DFT results

| Crystal | Symmetry | Case | Method | Remark | Result |
|---|---|---|---|---|---|
| double perovskite tricalcium tungstate | - | Ca_i, in the growth that favours it most | r2SCAN with HSE06 band edges | further charges may be stable | formation energy (E_F = E_g/2) 1.15 eV |
| aluminum nitride (AlN) | - | Ga_Al-Zn_Al complex | r2SCAN | - | (1+/0) CTL above the VBM -0.12 eV; acceptor ionization energy (0/1−) 0.58 eV |
| zinc gallate spinel | - | V_O | r2SCAN with HSE06 band edges | further charges may be stable | (2+/0) CTL above the VBM 3.02 eV; (2+/0) CTL below the CBM 1.38 eV |
| YVO4 | I41/amd | interstitial Y, in the growth that favours it most | r2SCAN with HSE06 band edges | further charges may be stable | formation energy E_f of the defect with charge +3 for a Fermi level at the top of the valence band -5.83 eV; formation energy E_f of the defect with charge +2 for a Fermi level at the top of the valence band -3.08 eV |
| BaCrS2 | P4/nmm | V_Cr^×, Cr-rich | r2SCAN | - | defect formation energy without geometry optimisation 0.81 eV; change in total magnetization 4.9 Bohr magnetons |
| Co3InSnS2 | R-3m | - | r2SCAN with HSE06 band edges | - | Fermi-level limit for hole doping measured upward from the top of the valence band 0.53 eV; n-type doping limit (E_CBM − E_F) -0.23 eV |
| Ba9Sn3N2 | P-3m1 | (10-10) surface, ending in 2 Ba over SnN and, on the other side, ending in BaSn over 2 Ba | r2SCAN | - | averaged surface energy E_surf 0.47 J/m2; average tensile surface stress (τ_11 + τ_22)/2 0.2 N/m |
| delta′-dititanium nitride | - | V_N^×, N-rich | r2SCAN | - | ΔE_f 4.9 eV |
| ZnTi(BO3)2 | P21/c | interstitial O | r2SCAN with HSE06 band edges | - | zero-phonon transition energy for electron capture by the q = -1 defect 2.34 eV; relaxation energy for electron capture in charge state -1 1.29 eV; average phonon energy ⟨ħω⟩ for electron trapping at a defect of charge -1 91 meV; lower bound to the Huang-Rhys S factor for electron capture at a centre in charge state -1 14.1; classical ΔE_b for nonradiative electron capture at charge -1 0.21 eV; free-to-bound emission peak (radiative electron capture, initial q = -1) 1.05 eV |
| ZnBe2S3(100) surface | Fdd2 | terminated by S over ZnBe2S, from the bulk band edges | HSE06 | - | IP 6.9 eV |
| Y0.75In1.25O3 | Ia-3 | random alloy | r2SCAN | - | atomic volume 14 Å³ per atom |
| ordered Hg0.5Cd0.5S | Pmn21 | V_S, site 2a at 0 0.08 0.62 | HSE06 | further charges may be stable | (2+/0) CTL above the VBM 0.95 eV; (2+/0) CTL below the CBM 0.29 eV |
| anatase titanium dioxide | I41/amd | Al_Ti-N_O complex | HSE06 | Al_Ti–N_O(+6) may not be converged; shallow levels aren't counted | most positive stable charge state 6 e |
| diamond cubic Si | Fd-3m | As on Si's site next to interstitial F | HSE06 | - | complex binding energy (energy cost of separating the pair) for Fermi level at the valence band maximum -0.33 eV; complex binding energy (energy cost of separating the pair) for Fermi level in the middle of the gap 0.30 eV; complex binding energy (energy cost of separating the pair) for Fermi level at the conduction band minimum 0.76 eV; complex binding energy (energy cost of separating the pair) for neutral defects 1.44 eV |
| V3Cr3Ga2(10-11) surface | R32 | terminated by half a layer of V over VCrGa | r2SCAN | - | sphere-integrated magnetisation of the outermost vanadium atoms 2.18 Bohr magnetons; sphere-integrated magnetisation of the outermost chromium atoms 2.88 Bohr magnetons |
| BaPdPtSn2(001) surface | P4/nmm | terminated by Sn over 2 Pd and, on the other side, terminated by Ba over Pt | r2SCAN | - | averaged surface energy E_surf 0.91 J/m2; average tensile surface stress (τ_11 + τ_22)/2 1.0 N/m |